Within ωB97X-D3(BJ), a gas-phase ligand-exchange intermediate (reactants Ta(CH3)F4 + Al(CH3)3, products Ta(CH3)2F3 + Al(CH3)2F) (spin multiplicity 1, containing both the breaking and the forming bonds) is found to have a d(Ta–F) for the bond broken by the reaction of 2.10 angstrom, a MBO(Ta–F) for the bond broken during the reaction of 0.45, a d(Al–C) for the bond broken by the reaction of 2.13 angstrom, a MBO(Al–C) for the bond broken during the reaction of 0.56, a d(Ta–C) for the bond formed by the reaction of 2.38 angstrom and a MBO of the Ta–C bond that forms in the reaction of 0.58.
the gas-phase ligand exchange TaF5 + BBr3 → TaBrF4 + BBr2F was studied in ωB97X-D3(BJ), where its d(Ta-F) for the reacting bond of reactant 1 equals 1.85 angstrom, its Mayer bond index for the Ta-F bond that reacts in the first reactant equals 1.07, its Hirshfeld charge q_Ta in reactant 1 equals 1.04 e, its reacting B-Br bond distance in reactant 2 equals 1.89 angstrom, its MBO of the reacting B–Br bond in reactant 2 equals 1.38 and its q_Hirshfeld(B) in reactant 2 equals 0.09 e.